Computed values

| Crystal | Space group | Case | Functional | Magnetic moment of Re (at the transition state) [μB] | Relaxation volume (at the transition state) [Å³] | Shortest Re-Ti distance (at the transition state) [Å] | Shortest Re-Al distance (at the transition state) [Å] |
|---|---|---|---|---|---|---|---|
| Ti2AlN | P63/mmc | Re migration by the interstitial mechanism | r²SCAN | 0 | 10.8 | 2.76 | 2.79 |